Relaxed structures from a DFT study of interstitial O near the interface of amorphous ZrO2 on amorphous Al2O3

They can include metastable forms and reference structures, such as a clean host or a free molecule. Learned potentials proposed many of the starting structures, and made any amorphous part.

A periodic cell (Al52O159Zr40, charge +2), relaxed in r2SCAN:
251
Lattice="11 0 0 0 11 0 0 0 23.5601" pbc="T T T"
O 0.709 4.459 0.163
Zr 0.025 6.506 0.204
Al 3.238 7.088 0.213
Zr 4.601 2.21 0.446
Zr 1.108 9.434 0.363
O 7.125 7.216 0.505
O 2.348 0.088 0.597
O 9.56 3.044 0.553
O 3.738 5.361 0.579
Zr 8.062 1.752 0.823
O 8.815 10.874 0.967
O 10.09 8.226 1.071
Zr 8.036 8.9 1.065
Zr 4.501 9.951 1.138
O 1.681 7.505 1.305
O 4.399 7.728 1.495
O 0.875 1.899 1.648
O 7.414 4.928 1.587
O 6.374 9.857 1.825
Zr 5.346 5.739 1.924
O 4.329 1.018 2.02
O 4.985 3.601 2.021
O 10.181 5.78 2.105
Zr 0.018 3.738 2.183
O 0.754 9.789 2.386
O 6.977 1.481 2.58
Zr 2.079 0.557 2.777
O 3.339 9.82 2.794
O 1.619 4.3 3.085
Zr 10.616 8.084 3.075
O 8.507 8.986 3.121
Zr 2.964 7.884 3.341
Zr 8.309 5.295 3.374
O 3.93 6.09 3.42
O 6.657 6.66 3.379
Zr 5.191 2.317 3.594
O 9.508 3.568 3.604
Zr 7.344 10.707 3.664
O 1.196 7.077 3.948
O 3.305 1.547 4.137
O 9.08 0.72 4.162
O 6.938 3.856 4.201
O 9.358 6.936 4.384
O 0.981 0.725 4.481
O 5.962 9.431 4.489
Zr 2.673 4.919 4.645
O 4.41 3.831 4.713
Zr 7.437 7.867 4.902
Zr 8.365 2.474 5.019
O 10.833 8.96 4.992
O 6.514 1.318 5.119
O 3.383 8.274 5.277
Zr 10.396 10.841 5.515
O 8.351 9.731 5.603
O 1.788 3.343 5.654
O 7.497 5.922 5.71
Zr 2.361 1.372 5.997
Zr 5.819 4.682 5.995
Zr 10.883 7.114 6.047
O 1.567 5.873 6.151
Zr 4.754 9.382 6.218
O 4.173 0.358 6.298
O 10.019 1.944 6.293
O 10.155 5.154 6.301
O 4.128 5.815 6.471
O 7.666 3.415 6.712
O 6.509 8.25 6.7
O 1.317 10.83 6.785
O 4.837 3.192 7.202
Zr 0.702 4.087 7.21
O 1.062 8.056 7.444
Zr 5.749 1.371 7.473
Zr 8.462 5.221 7.551
Zr 2.845 6.878 7.65
O 9.312 7.333 7.633
Zr 7.817 9.651 7.592
O 9.922 10.423 7.557
O 7.774 0.772 7.689
O 1.554 2.298 7.927
O 6.395 5.259 7.989
O 3.742 8.705 8.018
O 5.825 10.306 7.959
Zr 9.538 1.59 8.274
O 9.97 3.719 8.431
Zr 0.747 9.85 8.444
O 1.529 5.417 8.53
O 3.981 0.973 8.874
Zr 5.053 4.19 9.031
O 6.162 2.408 9.245
O 4.059 6.064 9.439
O 10.988 0.707 9.528
O 8.424 9.311 9.519
O 8.576 5.584 9.58
Zr 4.316 10.025 9.568
Zr 2.25 1.756 9.78
O 3.183 3.637 9.802
O 2.189 10.409 9.846
Zr 9.447 7.443 9.91
O 8.931 2.164 10.148
O 0.048 8.711 10.064
O 2.154 7.414 10.216
O 5.838 8.494 10.165
Zr 2.074 5.347 10.486
O 0.779 3.723 10.633
Zr 9.593 4.056 10.627
O 5.821 10.946 10.722
Zr 5.642 1.891 11.139
O 5.582 4.069 11.079
O 10.644 6.075 11.088
Zr 4.591 7.216 11.07
Zr 7.311 9.64 11.21
O 3.723 1.574 11.445
O 3.682 9.02 11.422
Zr 10.182 0.86 11.475
O 8.465 7.855 11.613
Zr 1.557 8.97 11.564
O 1.29 1.448 11.75
O 8.206 0.37 11.959
O 8.261 4.47 12.172
O 3.23 6.002 12.176
O 6.207 6.553 12.223
O 10.178 2.735 12.299
Al 6.537 4.809 12.301
O 10.945 10.111 12.307
Al 0.884 3.185 12.356
Al 2.739 1.243 12.902
Al 10.77 6.312 12.86
O 6.48 2.153 12.966
O 1.125 7.493 13.019
Al 7.573 7.364 13.139
O 0.706 4.823 13.189
O 6.969 9.11 13.18
O 2.13 10.478 13.393
Al 8.12 1.363 13.543
O 2.255 2.949 13.492
O 9.122 6.342 13.709
Al 2.726 6.671 13.78
O 4.229 0.686 13.863
O 9.808 0.736 13.88
O 6.631 4.643 14.069
Al 8.42 4.574 14.148
O 3.556 8.231 14.149
Al 0.326 10.68 14.059
Al 5.627 1.557 14.42
O 8.664 2.847 14.482
Al 3.585 10.04 14.452
O 4.382 5.896 14.637
O 7.026 0.489 14.735
Al 1.555 4.164 14.784
Al 6.862 9.719 14.848
O 6.781 7.325 14.917
O 0.884 1.246 14.985
Al 10.245 2.145 15.077
O 1.956 5.919 15.24
Al 4.918 7.567 15.166
Al 5.382 4.633 15.294
O 10.857 9.678 15.447
O 10.875 3.864 15.484
O 5.193 9.505 15.454
O 5.22 2.839 15.571
O 8.251 9.19 15.81
O 8.46 5.226 15.976
O 3.047 10.805 15.984
Al 2.231 1.415 16.082
O 2.473 3.278 16.061
Al 8.22 7.334 16.076
O 9.999 7.105 16.42
O 9.676 1.236 16.497
Al 9.349 10.432 16.532
Al 10.278 5.212 16.594
Al 0.072 8.488 16.744
O 4.266 7.362 16.834
Al 2.372 6.378 16.965
O 5.833 4.908 17.051
Al 4.312 10.356 17.23
Al 5.503 2.431 17.328
O 1.653 8.001 17.43
O 5.287 0.762 17.457
O 7.251 2.875 17.508
Al 7.61 4.68 17.461
O 0.773 5.586 17.516
Al 8.504 1.664 17.706
O 7.34 7.169 17.653
O 2.345 1.657 17.786
O 8.006 10.991 17.768
Al 2.524 3.484 17.852
O 10.296 9.688 17.864
O 3.206 5.216 18.03
Al 5.586 7.62 17.984
O 9.665 4.407 18.131
O 5.495 9.345 18.221
O 2.946 10.207 18.517
O 4.349 3.163 18.564
Al 4.886 4.976 18.625
Al 6.891 10.229 18.859
Al 2.123 8.747 18.985
O 1.197 3.655 19.068
Al 2.259 0.686 19.221
O 7.642 5.123 19.199
Al 0.123 5.193 19.189
O 9.093 2.06 19.289
O 5.283 6.576 19.345
Al 8.053 6.959 19.398
Al 10.533 10.409 19.486
O 0.525 0.857 19.553
O 7.744 8.855 19.634
Al 8.811 3.827 19.736
O 9.802 6.784 19.665
O 0.637 9.078 19.91
O 6.685 0.42 20.224
O 1.148 6.279 20.195
O 3.044 7.969 20.247
O 2.522 2.129 20.329
Al 0.622 2.509 20.355
O 5.338 4.397 20.417
Al 3.938 3.203 20.538
Al 0.027 7.588 20.65
Al 8.241 1.276 20.695
O 10.344 4.052 20.699
O 9.397 10.825 20.733
O 2.589 0.093 21.039
O 7.815 3.067 21.016
Al 2.708 6.301 21.043
O 3.857 10.541 20.989
Al 5.758 6.045 21.137
O 7.289 6.946 21.088
O 2.984 4.51 21.346
Al 7.323 8.675 21.344
O 4.998 2.157 21.546
Al 4.072 8.678 21.529
Al 5.456 0.28 21.554
O 5.725 9.352 21.634
Al 6.346 3.437 21.824
O 4.368 6.891 21.937
O 0.381 2.363 22.137
O 0.104 8.024 22.357
O 8.213 1.048 22.455
O 6.405 5.059 22.543
Al 10.311 3.793 22.619
O 8.408 9.206 22.582
Al 9.371 10.708 22.595
O 1.965 6.309 22.695
O 9.408 5.437 22.907
Al 2.477 4.505 23.122
O 3.171 8.858 23.113
O 0.081 10.934 23.054
O 5.185 0.311 23.3
O 2.743 2.721 23.393
Al 1.257 1.448 23.464
O 6.505 2.721 23.493
Al 7.74 5.661 23.523

A periodic cell (Al52O159Zr40, charge +2), relaxed in r2SCAN:
251
Lattice="11 0 0 0 11 0 0 0 23.5601" pbc="T T T"
Al 3.207 7.107 0.144
O 0.654 4.498 0.153
Zr 10.965 6.539 0.167
Zr 4.589 2.278 0.416
Zr 1.047 9.446 0.382
O 2.271 0.121 0.59
O 9.559 3.103 0.562
O 3.679 5.392 0.572
O 7.001 7.208 0.587
Zr 8.087 1.789 0.824
O 10.014 8.27 1.048
Zr 7.97 8.894 1.044
Zr 4.413 9.995 1.049
O 1.568 7.523 1.325
O 8.533 10.914 1.433
O 4.313 7.76 1.463
O 7.408 4.951 1.605
O 0.811 1.912 1.672
O 6.246 9.802 1.763
Zr 5.337 5.803 1.877
O 4.302 1.068 1.978
O 4.98 3.663 2.013
O 10.166 5.836 2.123
Zr 10.972 3.771 2.154
O 0.713 9.805 2.399
O 6.943 1.599 2.61
Zr 2.057 0.58 2.765
O 3.306 9.856 2.766
Zr 10.624 8.038 3.03
O 1.61 4.28 3.053
O 8.45 8.91 3.122
Zr 2.958 7.918 3.313
Zr 8.279 5.311 3.39
O 3.92 6.132 3.398
O 6.617 6.656 3.414
Zr 7.4 10.751 3.426
Zr 5.183 2.368 3.571
O 9.48 3.568 3.588
O 1.227 7.044 3.943
O 3.322 1.545 4.13
O 9.057 0.68 4.22
O 6.936 3.878 4.222
O 9.38 6.941 4.4
O 0.993 0.739 4.494
O 6.046 9.541 4.479
Zr 2.647 4.952 4.57
O 4.394 3.874 4.697
Zr 7.447 7.914 4.885
O 10.909 8.947 4.942
Zr 8.362 2.465 5.025
O 6.502 1.407 5.188
O 3.433 8.314 5.277
Zr 10.427 10.802 5.502
O 1.809 3.37 5.658
O 7.529 5.934 5.715
O 8.499 9.605 5.701
Zr 2.403 1.417 5.965
Zr 5.827 4.71 5.956
Zr 10.886 7.111 6.015
O 1.573 5.884 6.125
Zr 4.813 9.466 6.172
O 10.056 1.945 6.285
O 10.17 5.133 6.296
O 4.207 0.44 6.378
O 4.152 5.852 6.442
O 7.655 3.412 6.726
O 6.51 8.291 6.691
O 1.448 10.804 6.764
O 4.873 3.232 7.193
Zr 0.723 4.096 7.204
Zr 5.876 1.44 7.423
O 1.058 8.082 7.413
Zr 8.467 5.194 7.529
Zr 2.887 6.942 7.524
Zr 7.899 9.619 7.612
O 10.06 10.418 7.563
O 7.887 0.745 7.708
O 9.338 7.282 7.673
O 1.582 2.279 7.947
O 5.901 10.355 7.949
O 6.397 5.342 7.974
O 3.739 8.777 7.983
Zr 9.669 1.536 8.262
O 10.011 3.698 8.44
Zr 0.941 9.892 8.392
O 1.485 5.509 8.504
Zr 5.081 4.244 8.994
O 4.2 1.076 9.057
O 6.3 2.535 9.204
O 3.922 6.222 9.417
O 8.667 9.279 9.539
Zr 4.428 10.034 9.541
O 0.096 0.626 9.559
O 8.582 5.54 9.586
O 3.205 3.717 9.709
Zr 2.303 1.766 9.822
O 2.332 10.491 9.824
Zr 9.499 7.307 9.876
O 9.042 2.08 10.143
O 1.699 7.686 10.112
O 0.408 8.395 10.12
O 5.982 8.47 10.107
Zr 2.049 5.321 10.41
O 0.908 3.623 10.625
Zr 9.617 3.978 10.626
O 5.894 10.9 10.819
Zr 5.627 1.877 11.005
O 5.536 4.134 11.047
O 10.735 5.953 11.047
Zr 4.781 7.164 11.05
Zr 7.453 9.609 11.187
O 3.76 8.907 11.305
Zr 10.271 0.847 11.488
O 3.724 1.733 11.493
O 8.579 7.762 11.574
O 1.348 1.406 11.814
O 8.315 0.323 11.946
Zr 1.705 8.979 11.866
O 3.16 6.162 12.018
O 8.274 4.376 12.114
O 6.323 6.487 12.212
O 10.251 2.745 12.283
Al 6.567 4.711 12.301
O 0.04 10.077 12.311
Al 0.963 3.165 12.385
O 6.511 2.139 12.85
Al 10.807 6.224 12.84
Al 2.811 1.257 12.956
Al 7.685 7.288 13.127
O 1.086 7.464 13.051
O 7.167 9.051 13.123
O 0.816 4.801 13.171
Al 8.166 1.358 13.487
O 2.193 10.464 13.46
O 2.281 2.907 13.583
O 9.181 6.221 13.657
O 4.31 0.643 13.795
O 9.889 0.757 13.843
Al 2.786 6.573 13.766
O 6.655 4.558 14.065
O 3.511 8.194 14.073
Al 0.358 10.694 14.116
Al 8.441 4.533 14.201
Al 5.678 1.564 14.34
O 8.685 2.805 14.457
O 4.434 5.844 14.492
Al 3.708 10.02 14.487
O 7.068 0.481 14.656
Al 6.937 9.709 14.754
Al 1.571 4.114 14.856
O 6.86 7.245 14.851
O 0.91 1.198 15.097
Al 10.264 2.13 15.102
Al 4.958 7.532 15.074
O 2.02 5.845 15.231
O 5.284 9.386 15.193
Al 5.397 4.597 15.291
O 10.848 9.64 15.412
O 10.858 3.857 15.456
O 5.24 2.767 15.58
O 8.239 9.197 15.82
O 8.456 5.185 15.975
O 3.22 10.88 15.992
Al 8.194 7.35 16.1
Al 2.24 1.388 16.221
O 2.434 3.224 16.17
O 9.965 7.098 16.379
O 9.674 1.231 16.509
Al 10.261 5.224 16.601
Al 9.307 10.432 16.579
O 4.286 7.273 16.723
Al 0.058 8.459 16.708
O 5.822 4.867 17.043
Al 2.353 6.316 16.97
Al 5.539 2.433 17.379
O 1.626 7.941 17.373
O 7.28 2.882 17.52
Al 7.617 4.698 17.496
O 0.763 5.541 17.48
Al 4.161 10.517 17.477
O 7.278 7.167 17.623
O 5.41 0.744 17.711
O 8.009 0.018 17.79
Al 8.537 1.687 17.752
O 10.324 9.685 17.831
O 2.544 1.574 17.926
Al 5.523 7.644 17.927
Al 2.562 3.433 17.959
O 9.619 4.453 18.141
O 3.198 5.206 18.096
O 5.371 9.36 18.103
O 2.715 10.14 18.444
O 4.399 3.177 18.609
Al 4.901 4.993 18.66
Al 6.695 10.399 18.78
Al 2.026 8.661 18.953
O 1.168 3.568 19.073
Al 0.176 5.046 19.138
O 7.568 5.138 19.235
O 9.114 2.114 19.33
O 5.295 6.624 19.326
Al 7.869 7.035 19.43
Al 10.622 10.407 19.429
Al 2.472 0.622 19.475
O 7.448 8.932 19.593
O 0.672 0.777 19.662
O 9.582 6.975 19.691
Al 8.801 3.896 19.781
O 0.598 9.025 19.918
O 4.183 0.122 20.149
O 1.006 6.266 20.169
O 2.997 7.861 20.158
O 6.743 0.494 20.297
Al 0.807 2.438 20.407
O 5.268 4.473 20.469
O 2.571 2.066 20.552
Al 3.883 3.216 20.606
Al 10.881 7.578 20.623
O 9.391 10.79 20.595
Al 8.278 1.324 20.726
O 10.314 4.158 20.724
Al 2.58 6.29 21.009
O 3.138 10.445 20.997
O 7.839 3.107 21.093
Al 5.65 6.12 21.187
O 7.158 7.049 21.167
Al 7.116 8.8 21.31
O 2.896 4.54 21.361
Al 5.365 0.387 21.466
Al 3.864 8.759 21.463
O 5.011 2.288 21.64
O 5.505 9.448 21.629
Al 6.343 3.507 21.847
O 4.257 6.963 21.976
O 0.332 2.378 22.153
O 10.986 8.062 22.336
Al 9.443 10.614 22.338
O 8.421 1.033 22.509
Al 10.267 3.828 22.575
O 6.321 5.107 22.602
O 8.249 9.318 22.581
O 1.877 6.352 22.682
O 9.34 5.479 22.923
Al 2.418 4.536 23.134
O 3.027 8.88 23.114
O 10.983 10.929 23.097
O 5.049 0.37 23.22
Al 1.214 1.506 23.489
O 6.548 2.726 23.514
O 2.693 2.766 23.452
Al 7.688 5.695 23.539

A periodic cell (Al52O159Zr40, charge +2), relaxed in r2SCAN:
251
Lattice="11 0 0 0 11 0 0 0 23.5601" pbc="T T T"
Al 7.774 5.688 0.019
O 0.723 4.448 0.15
Zr 0.056 6.505 0.218
Al 3.261 7.064 0.159
Zr 4.604 2.226 0.437
Zr 1.107 9.427 0.372
O 3.761 5.33 0.525
O 7.137 7.232 0.547
O 2.339 0.087 0.579
O 9.568 3.087 0.575
Zr 8.07 1.798 0.849
O 8.818 10.91 0.953
O 10.097 8.245 1.061
Zr 8.04 8.924 1.052
Zr 4.509 9.954 1.127
O 1.705 7.485 1.273
O 4.405 7.718 1.456
O 0.858 1.9 1.624
O 7.416 4.933 1.616
O 6.375 9.861 1.827
Zr 5.338 5.747 1.928
O 4.32 1.027 2.003
O 4.981 3.605 2.022
O 10.207 5.802 2.12
Zr 0.022 3.746 2.196
O 0.773 9.766 2.39
O 6.969 1.49 2.586
Zr 2.076 0.565 2.757
O 3.346 9.827 2.771
O 1.627 4.295 3.09
Zr 10.591 8.071 3.08
O 8.505 8.993 3.112
Zr 2.943 7.891 3.314
Zr 8.295 5.295 3.411
O 3.91 6.098 3.397
O 6.633 6.656 3.398
Zr 5.179 2.325 3.595
O 9.503 3.572 3.608
Zr 7.336 10.71 3.668
O 1.189 7.073 3.937
O 3.29 1.562 4.118
O 9.074 0.724 4.155
O 6.933 3.858 4.216
O 9.344 6.94 4.392
O 0.971 0.732 4.46
O 5.956 9.435 4.486
O 4.405 3.844 4.715
Zr 2.671 4.936 4.654
Zr 7.423 7.873 4.906
Zr 8.358 2.472 5.027
O 10.825 8.957 4.993
O 6.505 1.321 5.122
O 3.371 8.3 5.238
Zr 10.39 10.845 5.51
O 8.34 9.739 5.595
O 1.787 3.36 5.659
O 7.5 5.919 5.713
Zr 2.345 1.378 5.981
Zr 5.808 4.696 6.008
Zr 10.885 7.124 6.062
O 1.572 5.887 6.167
Zr 4.734 9.387 6.205
O 4.159 0.364 6.268
O 10.01 1.94 6.292
O 10.16 5.16 6.302
O 4.13 5.844 6.457
O 7.677 3.412 6.723
O 6.5 8.253 6.697
O 1.295 10.841 6.769
O 4.833 3.211 7.212
Zr 0.706 4.104 7.224
Zr 5.73 1.379 7.466
O 1.069 8.065 7.455
O 9.902 10.431 7.55
Zr 8.465 5.219 7.556
O 9.322 7.332 7.637
Zr 7.8 9.667 7.587
O 7.756 0.783 7.688
Zr 2.849 6.879 7.678
O 1.544 2.304 7.918
O 5.809 10.314 7.94
O 6.399 5.257 7.994
O 3.742 8.71 8.012
Zr 9.512 1.611 8.274
O 9.967 3.729 8.433
Zr 0.721 9.861 8.438
O 1.521 5.435 8.552
O 3.958 0.975 8.823
Zr 5.065 4.19 9.056
O 6.15 2.397 9.251
O 4.077 6.043 9.436
O 10.956 0.719 9.522
O 8.401 9.313 9.508
O 8.576 5.587 9.587
Zr 4.309 10.046 9.561
Zr 2.263 1.767 9.754
O 3.176 3.643 9.814
O 2.176 10.421 9.823
Zr 9.453 7.46 9.9
O 0.042 8.73 10.05
O 8.911 2.192 10.161
O 5.807 8.501 10.178
O 2.266 7.415 10.27
Zr 2.085 5.361 10.509
O 0.751 3.748 10.63
Zr 9.578 4.072 10.643
O 5.853 10.965 10.663
O 5.6 4.046 11.103
O 10.633 6.108 11.092
Zr 4.499 7.261 11.065
Zr 5.691 1.89 11.163
Zr 7.295 9.633 11.2
O 3.758 1.556 11.403
Zr 10.186 0.854 11.466
Zr 1.57 8.984 11.529
O 3.683 9.112 11.451
O 8.451 7.859 11.601
O 1.31 1.456 11.718
O 8.222 0.362 11.972
O 8.245 4.49 12.213
O 3.245 5.978 12.221
O 6.168 6.569 12.249
O 10.185 2.715 12.326
Al 0.887 3.182 12.332
Al 6.506 4.835 12.336
O 10.97 10.139 12.317
Al 2.766 1.253 12.856
Al 10.757 6.351 12.856
O 6.519 2.14 13.001
O 1.127 7.522 13.01
Al 7.559 7.375 13.12
O 0.694 4.846 13.154
O 6.974 9.125 13.186
O 2.279 2.975 13.445
O 2.155 10.506 13.421
Al 8.141 1.337 13.57
O 9.11 6.38 13.73
O 4.279 0.7 13.807
Al 2.715 6.716 13.772
O 9.809 0.709 13.945
O 6.599 4.612 14.109
Al 0.361 10.697 14.062
Al 8.398 4.562 14.16
O 3.587 8.253 14.167
Al 5.666 1.537 14.44
Al 3.62 10.086 14.448
O 8.667 2.835 14.513
Al 1.543 4.247 14.703
O 4.379 5.866 14.704
O 7.046 0.458 14.771
O 0.929 1.293 14.944
O 6.783 7.382 14.934
Al 6.885 9.677 14.872
Al 10.273 2.156 15.059
O 1.921 5.997 15.228
Al 4.921 7.531 15.173
Al 5.35 4.57 15.348
O 10.878 3.882 15.452
O 5.196 9.53 15.508
O 10.915 9.686 15.461
O 5.261 2.74 15.685
O 8.287 9.206 15.863
Al 2.317 1.595 15.967
O 2.485 3.434 15.976
O 8.462 5.238 15.973
O 3.18 10.996 15.984
Al 8.253 7.325 16.068
O 10.042 7.066 16.45
O 9.811 1.278 16.549
Al 10.294 5.199 16.59
Al 9.403 10.464 16.553
Al 0.096 8.464 16.73
O 4.236 7.338 16.842
Al 2.481 6.378 16.944
O 5.846 4.875 17.078
Al 4.388 10.351 17.195
Al 5.618 2.368 17.458
Al 7.623 4.745 17.489
O 0.875 5.329 17.497
O 1.641 7.926 17.457
O 7.369 2.895 17.647
O 7.34 7.154 17.633
O 5.489 0.655 17.657
O 2.23 1.884 17.681
Al 2.048 3.751 17.744
Al 8.696 1.749 17.785
O 8.14 0.093 17.859
O 10.327 9.648 17.861
Al 5.576 7.58 17.991
O 9.617 4.449 18.141
O 3.218 5.15 18.069
O 5.466 9.296 18.223
O 2.899 10.229 18.442
O 4.544 3.078 18.698
Al 4.9 4.901 18.665
Al 6.805 10.367 18.756
Al 2.158 0.732 18.914
Al 2.118 8.744 18.97
O 1.044 3.544 19.233
Al 0.083 5.138 19.247
O 7.594 5.213 19.229
O 5.248 6.545 19.339
O 9.347 2.137 19.416
Al 8.055 7.053 19.387
O 0.539 0.766 19.518
Al 10.505 10.327 19.496
O 7.72 8.951 19.552
O 9.8 6.825 19.655
Al 8.699 3.932 19.775
O 0.656 9.059 19.933
Al 0.107 2.414 20.229
O 1.15 6.255 20.159
O 3.046 7.967 20.215
O 6.701 0.426 20.258
O 2.87 1.647 20.289
Al 4.006 3.148 20.499
O 5.321 4.442 20.507
Al 8.233 1.277 20.71
Al 0.046 7.564 20.659
O 9.408 10.844 20.739
O 10.174 4.162 20.769
O 7.656 3.007 20.852
Al 2.728 6.244 20.99
O 3.801 10.694 21.025
Al 5.788 6.089 21.135
O 7.267 7.063 21.053
O 2.77 0.637 21.324
O 2.944 4.414 21.272
Al 7.286 8.796 21.261
Al 4.019 8.694 21.514
Al 5.444 0.308 21.556
O 5.014 2.188 21.626
O 5.649 9.39 21.561
Al 6.333 3.48 21.845
O 4.359 6.895 21.924
O 0.315 2.356 22.044
O 0.112 8.012 22.359
O 8.332 1.178 22.459
O 6.51 5.108 22.519
Al 10.316 3.822 22.636
O 1.982 6.274 22.643
O 8.328 9.298 22.56
Al 9.373 10.752 22.618
O 9.426 5.474 22.956
O 0.096 10.935 23.033
Al 2.479 4.475 23.069
O 3.152 8.86 23.095
O 5.234 0.32 23.312
Al 1.232 1.456 23.428
O 2.722 2.699 23.372
O 6.528 2.767 23.513
